We ran HSE06-D3(BJ)//r2SCAN+rVV10 on the reaction O-[C4H12NSi]* + MoO2Cl2 → O-MoOCl2(O[C4H12NSi])* at a full inhibitor layer of bis(dimethylamino)dimethylsilane (bound by SiMe2(NMe2)2 + H* → SiC4H12N* + C2H7N; 2.0 per nm²), less one molecule per cell, on amorphous TiO₂ surface with an OH density of 4.1 nm⁻² (1.46 nm² cell) (remark: not checked against measurements; one patch of a glass that a learned potential made) and found that its saddle-point energy relative to the isolated reactants is -0.30 eV, its transition-state energy relative to the adsorbed state is 0.90 eV and its energy change of reaction from isolated reactants to adsorbed products is -1.29 eV. We ran r2SCAN+rVV10//rev-vdW-DF2 on CH₃C(CH)(CH₃)NH₂(ads) → CH₃C(C)(CH₃)NH₂(ads) + H(ads) on the Ni(111) surface (remark: the same calculation in rev-vdW-DF2 missed its lab check) and found that its activation energy (Ea) relative to the adsorbed reactant state is 0.47 eV. When gaseous MgCl(OH)⁻ (doublet, anion of: chloro(hydroxo)magnesium) is calculated with ωB97X-D3(BJ), the distance between the magnesium and chlorine atoms is 2.307 Å, the distance between the magnesium and oxygen atoms is 1.871 Å and the Cl-Mg-O bond angle is 122 degrees. We ran CCSD(T)//ωB97X-D3(BJ) on dissociative electron ionisation of an isolated Ti(O)H molecule giving neutral TiH, O⁺ and 2 outgoing electrons (remark: not checked against measurements; a large triples correction) and found that its thermochemical threshold at 0 K is 20.76 eV. We ran PBE0-D3(BJ)//ωB97X-D3(BJ) on gaseous Si(OH)2(OMe)2 (name: dihydroxydimethoxysilane) (remark: not checked against measurements) and found that its vertical ionization energy is 10.24 eV and its adiabatic ionization energy is 9.52 eV. We ran HSE on a P-for-O substitution (P(O)) in monoclinic HfO₂ (in its lowest form at each charge) (remark: not checked against measurements) and found that its (1-/1+) level relative to the valence band maximum is 3.49 eV, its pressure coefficient of ε(+1/-1) − EV is -6 meV/GPa and its rate of change with pressure of EC − ET for the (+1/-1) level is 7 meV/GPa. When the reaction O-H* + Ru(EtCp)2 → O-Ru(EtCp)* + EtCpH (Ru(EtCp)2 = bis(ethylcyclopentadienyl)ruthenium) at a full inhibitor layer of butyltrihydroxysilane (bound by Si(nBu)(OH)3 + H* → SiC4H11O2* + H2O; 2.8 per nm²) on amorphous SiO₂ surface with an OH density of 4.1 nm⁻² (1.45 nm² cell, gas at 10 Pa) is calculated with transition-state theory on optB88-vdW//r2SCAN+rVV10 (remark: not checked against measurements; from a constrained structure, not a true saddle; one patch of a glass that a learned potential made; the slab has a lower form; with estimated vibrations), the log10 of the net rate per site in s⁻¹ at 150 °C, ignoring competing reactions is -25.4, the log10 of the net rate per site in s⁻¹ at 250 °C, ignoring competing reactions is -21.1 and the log10 of the net rate per site in s⁻¹ at 350 °C, ignoring competing reactions is -18.2. When an isolated system of one neutral strontium atom and one neutral zirconium atom (lowest electronic state found) is calculated with scalar-relativistic r2SCAN, the highest occupied molecular orbital (HOMO) energy at r = 2.2 Å is -3.18 eV, the highest occupied molecular orbital (HOMO) energy at r = 2.4 Å is -3.26 eV and the highest occupied molecular orbital (HOMO) energy at r = 2.6 Å is -3.19 eV.